Tl$_4$Se$_3$S (space group Fmm2) / rev-vdW-DF2 / mixing enthalpy with respect to I4/mcm TlSe and I4/mcm TlS: 3.401 meV atom⁻¹